rhombohedral LaAlO₃, Sb dopant on an Al site (SbAl), charge state 0 by DFT-r2SCAN -> Bader charge of Al (one atom 3.8 Å from the defect's centre) 2.51 e
hydroxylated monoclinic ZrO2(-111), with 4.5 bridging OH per nm², C atom (bonded to 3 F and C; one of 2 alike) of intact adsorbed hexafluoroacetylacetone (enol), coverage 0.75 per nm² by HSE06 ΔSCF on r2SCAN+rVV10 geometries (remark: not checked against measurements; at best metastable, as a reacted form is lower; a bond of the surface opens) -> core-level C 1s binding-energy shift (relative to C bonded to 3 F and C in gaseous Hhfac, a mean over 2 such atoms) -2.08 eV
In-Ga-Zn oxide (amorphous, 1:3:6 metal atomic ratio), O atom (bonded to 2 Ga and 2 Zn; 3.25 Å from the defect) at an O vacancy (charge +2; the missing O was bonded to 1 Ga and 3 Zn; nearest metals Zn at 1.7 Å, Ga at 2.3 Å, Ga at 2.6 Å, Zn at 2.8 Å and Zn at 2.8 Å) by DFT-r2SCAN (remark: not checked against measurements; a learned potential made the glass; includes a lasting rearrangement of the glass; without the cell's charged background, about 0.2 eV higher per unit of positive charge; with the core hole its sign may differ) -> initial-state O 1s binding-energy shift (relative to its element's mean in the defect-free film) 0.75 eV, initial-state O 1s binding-energy shift (relative to the same atom without the defect) -0.30 eV
Ta₄N₃ (No. 139), migration of the C interstitial, C pushing N off its site, fastest direction lying in (001), partial pressures of CH₄ and H₂ both 1 bar, treated as dilute with compound formation neglected by RPBE + harmonic transition-state theory on rescaled r2SCAN geometries and vibrations (remark: not checked against measurements; a lower path may have been missed; beyond the dilute limit, so only a formal value) -> log10 of the permeability in atoms/(m s) (400 °C) -7.7, log10 of the permeability in atoms/(m s) (800 °C) 5.9
GaF₃ (bulk) (R-3c), etch reaction GaF3(s) + 2 H2O(g) → GaF(OH)2(g) + 2 HF(g) by r2SCAN+rVV10 -> overall reaction energy per atom removed 3.31 eV
the aqueous cleavage of the Si-Ge bond of SiH2(GeH3)-GeH3 (a cluster model of SiGe) by OH⁻, 4 further explicit waters, etchant at 1 mol/L, associative path by PBE0-D3(BJ)/SMD//B3LYP-D4 (remark: this method missed its lab check) -> Gibbs energy of the reactant complex relative to the separated reactants (25 °C) 30.0 kJ/mol, Gibbs energy of the first transition state relative to the separated reactants (Si-O forms, 25 °C) 54.3 kJ/mol, Gibbs energy of the first intermediate relative to the separated reactants (adduct, 25 °C) 30.8 kJ/mol, Gibbs energy of the second intermediate relative to the separated reactants (with the bond broken and a new group on the center, 25 °C) 22.5 kJ/mol, Gibbs energy of the third transition state relative to the separated reactants (H transfer, 25 °C) 28.5 kJ/mol, Gibbs energy of the product complex relative to the separated reactants (25 °C) -43.8 kJ/mol
clean (2×2) adatom-reconstructed Si(111) surface, with rest atoms, after uptake of 2.6 F atoms/nm², reaction 1/2 F2(g) → F(surface), 1.53 nm² supercell by RPBE//r2SCAN+rVV10 (remark: r2SCAN+rVV10 missed its lab check on metals; a rebuilt layer, which a real surface needn't reach) -> mean reaction energy (from zero up to this coverage) -4.46 eV, mean reaction energy (from 1.3 per nm² up to this coverage) -4.56 eV
amorphous In-Ga oxide (In:Ga = 1:2), O atom (bonded to 2 In and 1 Ga; 3.06 Å from the defect) at an O vacancy holding one H (charge +1; as H on metal; the missing O was bonded to 3 In and 1 Ga; nearest metals Ga at 1.9 Å, In at 2.1 Å, In at 2.3 Å, In at 2.7 Å and In at 3.6 Å) by HSE06 on r2SCAN geometries (remark: such values missed their lab check; a learned potential made the glass) -> quadrupole coupling C_Q of ¹⁷O 6.04 MHz
SiO₂ on (001) silicon, O atom (bonded to 2 Si at 1.59 to 1.66 Å with an angle of 152°; 3.5 Å from the defect's centre; 0.7 Å into the Si from the interface) at P on Si's site with added H (charge +2; 2.7 Å into the Si from the interface) in a stack by r2SCAN ΔSCF on HSE06 geometries (remark: atoms' shifts narrowly missed their lab check; one small model of the interface; includes this model's interface dipole) -> core-level O 1s binding-energy shift (relative to the mean line inside the amorphous SiO2 without the defect) -0.02 eV
Ca-doped Σ7 (321)[1̄11] symmetric tilt grain boundary in bcc Mo, solute on the Mo site 2.3 Å away from the interface plane, boundary area of 0.93 nm² per solute atom by DFT-r2SCAN (remark: this method missed its lab check) -> segregation energy from a substitutional site in bulk Mo (negative if bound) -1.00 eV
the transition state of the gas-phase protolysis Pt(CH3)3Cp + HI → Pt(CH3)2CpI + CH4, singlet path, step 2 of 2 by ωB97X-D3(BJ) -> H-C distance (bond that the reaction forms) 1.14 Å, H-C Mayer bond order (bond that the reaction forms) 0.76
free-standing TiO₂ in the rutile structure (P42/mnm, (100) slab, thickness = 6 cation layers), 2×2 surface unit cell, area 54 Å², HF adsorbed on both sides, 5 on each by r2SCAN+rVV10 (remark: not checked against measurements) -> surface stress along the cell's 5.90 Å edge (positive if tensile) -0.83 N/m, surface stress perpendicular to the cell's 5.90 Å edge (positive if tensile) -0.81 N/m, magnitude of the shear surface stress along the cell's 5.90 Å edge 0.00 N/m
α-Al2O3 (R-3c), Ca on Al's site next to N on O's site, charge +1, spin 1/2, about C1 symmetry by PBEsol on HSE06 geometries (remark: this charge is never the stable one) -> net spin on all the Al atoms 0.04 electrons, net spin on all the Ca atoms 0.00 electrons, net spin on all the N atoms 0.52 electrons, net spin on all the O atoms 0.44 electrons
a-Ga-Zn-O (cation ratio Ga:Zn = 1:1), O atom (neighbours Ga at 1.81 Å (which has 4 O), Zn at 1.89 Å (4 O), Zn at 1.95 Å (4 O); 2.65 Å from the defect) at interstitial H (charge -1; as H on metal; nearest metals Zn at 1.6 Å, Zn at 1.7 Å, Ga at 2.8 Å, Ga at 3.3 Å and Zn at 3.4 Å) by HSE06 on r2SCAN geometries (remark: such values missed their lab check; a learned potential made the glass; usually not the lowest form at this charge; includes a lasting rearrangement of the glass) -> quadrupole coupling C_Q of ¹⁷O 4.94 MHz, field-gradient asymmetry η 0.39
HCOOH* → CHOH* + O* step on the (0001) facet of Ru precovered with 1.3 COD per nm², 1.59 nm² cell, cod: 1,5-cyclooctadiene by rev-vdW-DF2 -> O-C distance in the transition state (breaking bond) 1.81 Å, magnitude of the transition state's imaginary frequency (rigid slab) 281 cm-1, net Bader charge on the adsorbate in the transition state -0.73 e, zero-point correction to the forward barrier -0.03 eV
ZrSi₂ (No. 63), Ir interstitial (Irᵢ) by DFT-r2SCAN -> Bader charge of Ir -2.99 e, magnetic moment of Ir 0 μB, relaxation volume 18.1 Å³, shortest Ir-Si distance 2.31 Å, shortest Ir-Zr distance 2.95 Å
MgO, Ga dopant on a Mg site neighboring a Ti dopant on a Mg site (GaMg–TiMg), charge 0, spin 1/2, about C2v symmetry, nucleus: O with 5 Mg at 2.10 to 2.14 Å and 1 Ti at 2.11 Å, 2.11 Å from the atom with the most spin, mean of 2 alike by DFT-HSE06 (remark: this charge is never the stable one) -> isotropic ¹⁷O hyperfine coupling a -0.66 MHz, axial ¹⁷O hyperfine coupling b (A∥ = a + 2b) -4.34 MHz, quadrupole coupling eQVzz/h of ¹⁷O 1.08 MHz, field-gradient asymmetry η 0.33, net spin on the atom (in its Voronoi cell) 0.030 electrons, net p spin on the atom (in its PAW sphere) 0.011 electrons
SiH2I2 adsorbed on Si-terminated MnP-type RhSi(011) (axes b < a < c) precovered with 10.1 F per nm², 1.58 nm² cell by RPBE//rev-vdW-DF2 (remark: the same calculation in rev-vdW-DF2 missed its lab check on clean surfaces; the surface itself rearranges; the layer rearranges into a lower form than its reference; the layer has a lower arrangement that the search missed; may include a further rebuilding of the surface) -> adsorption energy (negative if bound) -0.19 eV
first intermediate in the aqueous cleavage of the Si-O bond of Si(OSi(OH)3)2(OH)-OSi(OH)3 (a cluster model of SiO2) by water (helped by H3PO4), 3 further explicit waters, etchant at 1 mol/L, associative path; at this point: adduct by ωB97M-V/SMD//B3LYP-D4 -> Si-O Wiberg bond order (bond to the leaving group) 0.55, intrinsic atomic orbital charge on the central Si 1.90 e, intrinsic atomic orbital charge on the leaving O -1.00 e
loss of one H atom from adsorbed RhH(CO)₄ to the Rh(111) surface, leaving Rh(CO)₄* and H*, at a NH precoverage of 6.0 per nm², supercell area of 1.01 nm² by rev-vdW-DF2 (remark: the layer rearranges into a higher form than its reference, and a lower one may exist) -> Rh-H distance in the transition state (breaking bond) 2.35 Å, magnitude of the transition state's imaginary frequency (rigid slab) 123 cm-1, net Bader charge on the adsorbate in the transition state -0.75 e, zero-point correction to the forward barrier -0.01 eV
Ga3AlP4 (P-43m), Bi on Al's site, an ordered alloy by r2SCAN with HSE06 band edges -> zero phonon line (hole capture at charge 0) 1.20 eV, relaxation energy (hole capture at charge 0) 0.12 eV, emission width at 300 K (hole capture at charge 0) 0.19 eV
O-site F dopant in low-density a-InGaZnO₄ (4.75 g/cc), site-averaged by r2SCAN + transition-state theory (remark: a learned potential made the glass; not checked against measurements; a lower hop is often missed; one hop doesn't show how mobile it is) -> log10 of the lowest-barrier hop's rate per second (charge +1, F moves to another place, at 100 °C) -8.4, log10 of the lowest-barrier hop's rate per second (charge +1, F moves to another place, at 250 °C) -2.1, log10 of the lowest-barrier hop's rate per second (charge +1, F moves to another place, at 400 °C) 1.3
GaN, Mn dopant on a Ga site neighboring the H interstitial (Mn_Ga–Hᵢ), spin-polarized, total moment 3 μB at charge state +2 and 4 μB at charge state +1 by DFT-HSE06 (remark: the pair isn't bound at some charges; the carrier changes its orbital on the way; such barriers missed their lab check, and real ones can be far lower) -> Marcus capture barrier (electron capture at charge +2) 1.83 eV, classical capture barrier from the configuration-coordinate curves (hole capture at charge +1) 0.07 eV, Marcus capture barrier (hole capture at charge +1) 0.07 eV
gas-phase dissociation SeH(hmds)⁻ → SeH⁻ + hmds, hmds: bis(trimethylsilyl)amido by ωB97M-V//ωB97X-D3(BJ) (remark: not checked against measurements) -> dissociation energy at 0 K 1.26 eV